DFT results

DD-PBE0 on HSE06 geometries gives a complex of an O interstitial and a substitutional Y impurity at the Al site ($\mathrm{O_{i}}$–$\mathrm{Y_{Al}}$) in α-Al$_{2}$O$_{3}$ in R$\bar{3}$c (charge -1, spin 1/2, about C1 symmetry, nucleus: Al with 6 O at 1.84 to 2.02 Å, 1.84 Å from the atom with the most spin) (remark: this charge is never the stable one) a quadrupole coupling eQVzz/h of ²⁷Al of -5.20 MHz and a net spin on the atom (in its Voronoi cell) of -0.009 electrons.
r²SCAN molecular dynamics predicts that one impact of a neutral 5 eV F atom on Si(100)-(2×1), with one Cl on each dimer atom (incident along the normal, on a line that passes 1.91 Å from Si 1.2 Å below the top and 0.14 Å from Si 2.5 Å below the top, slab at 0 K, depths below the host's highest atom, negative above it) (remark: the total energy wasn't well conserved; one trajectory, not a mean) has a kinetic energy of the slab (at 1.2 fs) of 0.00 eV, a kinetic energy of the slab (at 9.7 fs) of 0.01 eV, a kinetic energy of the slab (at 18.1 fs) of 0.02 eV, a kinetic energy of the slab (at 26.6 fs) of 0.01 eV, a kinetic energy of the slab (at 34.9 fs) of 0.02 eV and a kinetic energy of the slab (at 42.9 fs) of 0.05 eV.
PBEsol on HSE06 geometries predicts that a complex of an O vacancy defect and a substitutional Sr impurity at the Hf site (VO–SrHf) in HfZrO$_{4}$ in Pc (polar orthorhombic phase, Hf and Zr in alternate (001) planes, charge -1, spin 1/2, on the O site with 2 Hf and 1 Zr at a mean 2.11 Å, about C1 symmetry, nucleus: O with 2 Hf at 2.09 to 2.33 Å and 2 Zr at 2.16 to 2.24 Å, 2.24 Å from the atom with the most spin) has an isotropic ¹⁷O hyperfine coupling a of -12.0 MHz, an axial ¹⁷O hyperfine coupling b (A∥ = a + 2b) of -4.42 MHz and a net spin on the atom (in its Voronoi cell) of 0.074 electrons.
TASK predicts that interstitial Ge near the interface of HfO2/SiO2 on Si0.75Ge0.25(001) strained to Si (1.4 Å into the amorphous SiO2 from interface 4, the lower (001) face of Si0.75Ge0.25 against SiO2, bonded to 3 O at charge +2, bonded to 1 H + 1 O + 2 Si at charge 0) (remark: one site in one model; shallow levels aren't counted; the defect moves or rebonds away from this site) has a stable charge across the gap of Si0.75Ge0.25 of 0.00 e.